Rh8YP2 [C2/m] | DFT-r2SCAN | spectral extent of optical hyperbolicity 0.00 eV | ⟨ε2^inter⟩ (800–2500 nm) 69
InAu2Mg4 [R-3m] | DFT-r2SCAN | spectral extent of optical hyperbolicity 0.00 eV | ⟨ε2^inter⟩ (800–2500 nm) 44
Cu4Ni3Y2 [Fmmm] | DFT-r2SCAN | spectral extent of optical hyperbolicity 0.00 eV | ⟨ε2^inter⟩ (800–2500 nm) 48
ScMgGa [P63/mmc] | DFT-r2SCAN | spectral extent of optical hyperbolicity 0.00 eV | ⟨ε2^inter⟩ (800–2500 nm) 32
Ga7Mg2 [P-31m] | DFT-r2SCAN | spectral extent of optical hyperbolicity 0.00 eV | ⟨ε2^inter⟩ (800–2500 nm) 65
In3Se [Cmmm] | r2SCAN+rVV10 | spectral extent of optical hyperbolicity 0.00 eV | ⟨ε2^inter⟩ (800–2500 nm) 29
Be15Cu2Hf2 [R-3m] | DFT-r2SCAN | spectral extent of optical hyperbolicity 0.00 eV | ⟨ε2^inter⟩ (800–2500 nm) 37
La6N5S [C2/m] | DFT-r2SCAN | spectral extent of optical hyperbolicity 0.00 eV | ⟨ε2^inter⟩ (800–2500 nm) 0.73
NiZr4C3 [P6_3/mmc] | DFT-r2SCAN | spectral extent of optical hyperbolicity 0.00 eV | ⟨ε2^inter⟩ (800–2500 nm) 32
Co2Fe5 [I4/mmm] | DFT-r2SCAN | spectral extent of optical hyperbolicity 0.00 eV | ⟨ε2^inter⟩ (800–2500 nm) 29
Au2Bi [I4/mmm] | DFT-r2SCAN | spectral extent of optical hyperbolicity 0.00 eV | ⟨ε2^inter⟩ (800–2500 nm) 37
Rh3Fe2Sr [P6/mmm] | DFT-r2SCAN | spectral extent of optical hyperbolicity 0.00 eV | ⟨ε2^inter⟩ (800–2500 nm) 43
Ga2ZnPd2MgLi2 [P-4m2] | DFT-r2SCAN | spectral extent of optical hyperbolicity 0.00 eV | ⟨ε2^inter⟩ (800–2500 nm) 17
BiPd4Ba2Sb3 [P-4m2] | r2SCAN+rVV10 | spectral extent of optical hyperbolicity 0.00 eV | ⟨ε2^inter⟩ (800–2500 nm) 31
LaZn3Ga4 [P4/mmm] | DFT-r2SCAN | spectral extent of optical hyperbolicity 0.00 eV | ⟨ε2^inter⟩ (800–2500 nm) 49
Zn5Au3 [Cmmm] | DFT-r2SCAN | spectral extent of optical hyperbolicity 0.00 eV | ⟨ε2^inter⟩ (800–2500 nm) 33
TiHf2Mg [P4/mmm] | DFT-r2SCAN | spectral extent of optical hyperbolicity 0.00 eV | ⟨ε2^inter⟩ (800–2500 nm) 37
CaPdAl4 [Cmcm] | DFT-r2SCAN | spectral extent of optical hyperbolicity 0.00 eV | ⟨ε2^inter⟩ (800–2500 nm) 39
PdNa2P [Cmcm] | DFT-r2SCAN | spectral extent of optical hyperbolicity 0.44 eV | ⟨ε2^inter⟩ (800–2500 nm) 6.8
Pt2Rh7La3 [R-3m] | DFT-r2SCAN | spectral extent of optical hyperbolicity 0.00 eV | ⟨ε2^inter⟩ (800–2500 nm) 57
Zn2Ag3Ca3 [Cmcm] | DFT-r2SCAN | spectral extent of optical hyperbolicity 0.00 eV | ⟨ε2^inter⟩ (800–2500 nm) 45
Al4Ga3 [Immm] | DFT-r2SCAN | spectral extent of optical hyperbolicity 0.00 eV | ⟨ε2^inter⟩ (800–2500 nm) 60
Ga4RuNi3 [P4/mmm] | DFT-r2SCAN | spectral extent of optical hyperbolicity 0.00 eV | ⟨ε2^inter⟩ (800–2500 nm) 26
Zn2AuCa3 [P4/mmm] | DFT-r2SCAN | spectral extent of optical hyperbolicity 0.00 eV | ⟨ε2^inter⟩ (800–2500 nm) 15